First-principles data

Formula	Space group	Functional	Result
Hf4Sn2CN	P-3m1	r2SCAN	ħω_p (intraband, unscreened) 5.25 eV; minimum Drude plasma frequency over polarization directions 2.99 eV; lowest-energy plasmon 16.90 eV; fraction of incident sunlight absorbed by an opaque specimen 42 %; visible light transmittance of a 10 nm film 27 %; width of the energy range where the principal components of Re ε differ in sign 0.00 eV
orthorhombic Sc<sub>2</sub>Pd<sub>5</sub>Au	Pbam	r2SCAN	ħω_p (intraband, unscreened) 4.01 eV; minimum Drude plasma frequency over polarization directions 3.84 eV; lowest-energy plasmon 9.46 eV; fraction of incident sunlight absorbed by an opaque specimen 45 %; visible light transmittance of a 10 nm film 9 %; width of the energy range where the principal components of Re ε differ in sign 0.00 eV
orthorhombic CaMgPt<sub>2</sub>	Pmmm	r2SCAN	ħω_p (intraband, unscreened) 6.20 eV; minimum Drude plasma frequency over polarization directions 5.13 eV; lowest-energy plasmon 10.11 eV; −ε<sub>1</sub>/ε<sub>2</sub> at 633 nm 0.90; fraction of incident sunlight absorbed by an opaque specimen 30 %; visible light transmittance of a 10 nm film 30 %
tetragonal NbMo<sub>7</sub>	P4/mmm	r2SCAN	ħω_p (intraband, unscreened) 6.89 eV; lowest-energy plasmon 11.20 eV; −ε<sub>1</sub>/ε<sub>2</sub> at 633 nm 0.04; fraction of incident sunlight absorbed by an opaque specimen 33 %; visible light transmittance of a 10 nm film 14 %; width of the energy range where the principal components of Re ε differ in sign 0.00 eV
Ca2Cu3AgSb4	P-4m2	r2SCAN	ħω_p (intraband, unscreened) 4.50 eV; minimum Drude plasma frequency over polarization directions 2.02 eV; lowest-energy plasmon 13.50 eV; fraction of incident sunlight absorbed by an opaque specimen 48 %; visible light transmittance of a 10 nm film 27 %; width of the energy range where the principal components of Re ε differ in sign 0.66 eV
tetragonal La<sub>2</sub>HgGe<sub>2</sub>	P4/mbm	r2SCAN	ħω_p (intraband, unscreened) 2.75 eV; lowest-energy plasmon 12.64 eV; fraction of incident sunlight absorbed by an opaque specimen 47 %; visible light transmittance of a 10 nm film 24 %; width of the energy range where the principal components of Re ε differ in sign 0.00 eV; mean ε2 over 800–2500 nm (interband only, no Drude term) 24
monoclinic Rh<sub>2</sub>Al<sub>9</sub>	P2<sub>1</sub>/c	r2SCAN	ħω_p (intraband, unscreened) 3.50 eV; minimum Drude plasma frequency over polarization directions 2.71 eV; lowest-energy plasmon 17.80 eV; fraction of incident sunlight absorbed by an opaque specimen 39 %; visible light transmittance of a 10 nm film 14 %; width of the energy range where the principal components of Re ε differ in sign 0.00 eV
Ca3Pd5Al2	P4/mbm	r2SCAN	ħω_p (intraband, unscreened) 5.24 eV; minimum Drude plasma frequency over polarization directions 4.34 eV; lowest-energy plasmon 8.94 eV; −ε<sub>1</sub>/ε<sub>2</sub> at 633 nm 1.4; fraction of incident sunlight absorbed by an opaque specimen 27 %; visible light transmittance of a 10 nm film 48 %
rhombohedral Mg<sub>6</sub>RhIn	R-3m	r2SCAN	ħω_p (intraband, unscreened) 5.41 eV; minimum Drude plasma frequency over polarization directions 4.98 eV; lowest-energy plasmon 11.89 eV; −ε<sub>1</sub>/ε<sub>2</sub> at 633 nm 0.64; fraction of incident sunlight absorbed by an opaque specimen 30 %; visible light transmittance of a 10 nm film 20 %
tetragonal La<sub>2</sub>Pd<sub>4</sub>GaSn<sub>3</sub>	P-4m2	r2SCAN	ħω_p (intraband, unscreened) 4.33 eV; minimum Drude plasma frequency over polarization directions 3.44 eV; lowest-energy plasmon 12.59 eV; −ε<sub>1</sub>/ε<sub>2</sub> at 633 nm 0.45; fraction of incident sunlight absorbed by an opaque specimen 40 %; visible light transmittance of a 10 nm film 40 %
tetragonal TiGeAs	P4/nmm	r2SCAN	ħω_p (intraband, unscreened) 4.71 eV; minimum Drude plasma frequency over polarization directions 2.23 eV; lowest-energy plasmon 19.05 eV; fraction of incident sunlight absorbed by an opaque specimen 47 %; visible light transmittance of a 10 nm film 19 %; width of the energy range where the principal components of Re ε differ in sign 0.00 eV
monoclinic Y<sub>6</sub>S<sub>5</sub>	C2/m	r2SCAN	ħω_p (intraband, unscreened) 2.81 eV; minimum Drude plasma frequency over polarization directions 2.62 eV; lowest-energy plasmon 12.97 eV; −ε<sub>1</sub>/ε<sub>2</sub> at 633 nm 1.1; fraction of incident sunlight absorbed by an opaque specimen 35 %; visible light transmittance of a 10 nm film 49 %